At the TASK on r²SCAN geometries level, ZnO (P63mc) with P on 2.78% of the Zn sites (1.2×10²¹ cm⁻³) (periodic array of neutral dopants, at the undoped r2SCAN lattice, site symmetry m, no spin-orbit coupling) (remark: not checked against measurements; another form is close in energy, and other methods may prefer it) shows a doping-induced energy shift of the bottom level of the split CB edge manifold of -1.689 eV, a Bloch spectral weight of the lowest-lying level of the split CB edge of 11 %, a change in energy on doping of the second-lowest level arising from the conduction band edge splitting of 0.169 eV and a spectral weight carried by the second-lowest level arising from the conduction-band-edge splitting of 82 %.

According to r2SCAN, C-doped GaAlAs₂ (P-4m2, 3.12% of As sites substituted, 6.8×10²⁰ cm⁻³) (ordered alloy, periodically repeated neutral dopants, lattice constants fixed at the undoped r2SCAN values, no SOC) (remark: not checked against measurements) has a doping-induced energy shift of the bottom level of the split CB edge manifold of -0.127 eV, a Bloch spectral weight of the lowest-lying level of the split CB edge of 27 %, a change in energy on doping of the second-lowest level arising from the conduction band edge splitting of 0.051 eV, a spectral weight carried by the second-lowest level arising from the conduction-band-edge splitting of 49 %, a doping-induced shift of the third-lowest sublevel of the split conduction band edge of 0.103 eV and a SW of the third-lowest conduction-band-edge sublevel of 21 %.

At the TASK on r²SCAN geometries level, ZnO (hexagonal, P63mc) with 6.25% Bi occupancy on the Zn site (2.6×10²¹ cm⁻³) (periodic neutral impurities, r2SCAN lattice of the undoped host, spin-orbit coupling neglected) (remark: not checked against measurements) shows a doping-induced energy shift of the bottom level of the split CB edge manifold of -2.609 eV, a Bloch spectral weight of the lowest-lying level of the split CB edge of 23 %, a change in energy on doping of the second-lowest level arising from the conduction band edge splitting of 0.489 eV and a spectral weight carried by the second-lowest level arising from the conduction-band-edge splitting of 67 %.

At the HSE06 on r²SCAN geometries level, Se-doped SiGe (F-43m, 7.3×10²⁰ cm⁻³, 3.12% of Si sites substituted) (periodically doped ordered alloy, neutral dopants in the -43m-symmetric configuration, cell held at the pristine r2SCAN size and shape, no spin-orbit interaction) (remark: not checked against measurements; its carriers are neither clearly free nor bound; the conduction band edge is ill-defined) shows a doping-induced energy shift of the bottom level of the split CB edge manifold of -0.354 eV, a Bloch spectral weight of the lowest-lying level of the split CB edge of 33 %, a change in energy on doping of the second-lowest level arising from the conduction band edge splitting of 0.006 eV, a spectral weight carried by the second-lowest level arising from the conduction-band-edge splitting of 37 %, a doping-induced shift of the third-lowest sublevel of the split conduction band edge of 0.199 eV and a SW of the third-lowest conduction-band-edge sublevel of 28 %.

At the LAK on r²SCAN geometries level, heavily doped InGaZnO₄ (R3m) in which 1.4×10²¹ antimony atoms per cm³ replace 11.1% of the gallium atoms (crystal with separate Ga and Zn layers, neutral dopants in a periodic supercell, undoped r2SCAN lattice parameters, C_s site symmetry, without SOC) (remark: not checked against measurements; another form is close in energy, and other methods may prefer it; the conduction band edge is ill-defined) shows a doping-induced energy shift of the bottom level of the split CB edge manifold of -0.764 eV, a Bloch spectral weight of the lowest-lying level of the split CB edge of 66 %, a change in energy on doping of the second-lowest level arising from the conduction band edge splitting of 0.926 eV and a spectral weight carried by the second-lowest level arising from the conduction-band-edge splitting of 33 %.

At the LAK on r²SCAN geometries level, AlN (P63mc) with S on 6.25% of the N sites (3.0×10²¹ cm⁻³) (periodic array of neutral dopants, at the undoped r2SCAN lattice, no spin-orbit coupling) (remark: not checked against measurements) shows a doping-induced shift ΔE of the lowest sublevel of the split CB edge for minority-spin electrons of -0.467 eV, a spectral weight w of the lowest-lying sublevel of the minority-spin conduction-band edge of 51 %, a shift due to doping of the second-lowest minority-spin level arising from the splitting of the conduction band minimum (CBM) of 0.598 eV and a 2nd-lowest E_c sublevel spectral weight (minority spin) of 37 %.

At the HSE06 on r²SCAN geometries level, MgZnO₂:Ta (space group Pmc2₁) with Ta substituting 6.25% of Mg, [Ta_Mg] = 1.3×10²¹ cm⁻³ (ordered alloy, periodic array of neutral dopants, at the undoped r2SCAN lattice, site symmetry 1, no spin-orbit coupling) (remark: not checked against measurements; another form is close in energy, and other methods may prefer it) shows a doping-induced energy shift of the bottom level of the split CB edge manifold of -1.428 eV, a Bloch spectral weight of the lowest-lying level of the split CB edge of 35 %, a change in energy on doping of the second-lowest level arising from the conduction band edge splitting of 0.309 eV and a spectral weight carried by the second-lowest level arising from the conduction-band-edge splitting of 59 %.

At the LAK on r²SCAN geometries level, Pb-doped InGaZnO₄ (R3m, 6.25% of Zn sites, 7.7×10²⁰ cm⁻³) (crystal with separate Ga and Zn layers, neutral dopants in a periodic supercell, undoped r2SCAN lattice parameters, C_s site symmetry, without SOC) (remark: not checked against measurements; the conduction band edge is ill-defined) shows a doping-induced energy shift of the bottom level of the split CB edge manifold of -0.939 eV, a Bloch spectral weight of the lowest-lying level of the split CB edge of 32 %, a change in energy on doping of the second-lowest level arising from the conduction band edge splitting of 0.347 eV and a spectral weight carried by the second-lowest level arising from the conduction-band-edge splitting of 67 %.

According to TASK on r²SCAN geometries, Ge (Fd-3m) doped with 1.56 at.% substitutional O (6.8×10²⁰ cm⁻³) (periodic array of neutral dopants, at the undoped r2SCAN lattice, site symmetry mm2, no spin-orbit coupling, conduction band edge taken at L) (remark: not checked against measurements; another form is close in energy, and other methods may prefer it; its carriers are neither clearly free nor bound) has a doping-induced energy shift of the bottom level of the split CB edge manifold of -0.185 eV, a Bloch spectral weight of the lowest-lying level of the split CB edge of 16 %, a change in energy on doping of the second-lowest level arising from the conduction band edge splitting of -0.016 eV, a spectral weight carried by the second-lowest level arising from the conduction-band-edge splitting of 10 %, a doping-induced shift of the third-lowest sublevel of the split conduction band edge of 0.076 eV and a SW of the third-lowest conduction-band-edge sublevel of 24 %.

According to r2SCAN, Ge (Fd-3m) with S on 1.56% of the Ge sites (6.8×10²⁰ cm⁻³) (periodic array of neutral dopants, at the undoped r2SCAN lattice, no spin-orbit coupling, conduction band edge taken at L) (remark: not checked against measurements; its carriers are neither clearly free nor bound) has a doping-induced energy shift of the bottom level of the split CB edge manifold of -0.717 eV, a Bloch spectral weight of the lowest-lying level of the split CB edge of 12 %, a change in energy on doping of the second-lowest level arising from the conduction band edge splitting of -0.074 eV, a spectral weight carried by the second-lowest level arising from the conduction-band-edge splitting of 7 %, a doping-induced shift of the third-lowest sublevel of the split conduction band edge of -0.032 eV and a SW of the third-lowest conduction-band-edge sublevel of 73 %.

According to TASK on r²SCAN geometries, AlAs (F-43m) with Se on 1.56% of the As sites (3.4×10²⁰ cm⁻³) (periodic array of neutral dopants, at the undoped r2SCAN lattice, no spin-orbit coupling) (remark: not checked against measurements) has a doping-induced energy shift of the bottom level of the split CB edge manifold of -0.109 eV, a Bloch spectral weight of the lowest-lying level of the split CB edge of 32 %, a change in energy on doping of the second-lowest level arising from the conduction band edge splitting of -0.020 eV and a spectral weight carried by the second-lowest level arising from the conduction-band-edge splitting of 67 %.

According to TASK on r²SCAN geometries, B-doped GaAs (F-43m, 3.4×10²⁰ cm⁻³, 1.56% of Ga sites substituted) (periodic neutral impurities, r2SCAN lattice of the undoped host, spin-orbit coupling neglected) (remark: not checked against measurements) has a doping-induced energy shift of the bottom level of the split CB edge manifold of -0.080 eV, a Bloch spectral weight of the lowest-lying level of the split CB edge of 89 %, a change in energy on doping of the second-lowest level arising from the conduction band edge splitting of 0.263 eV and a spectral weight carried by the second-lowest level arising from the conduction-band-edge splitting of 9 %.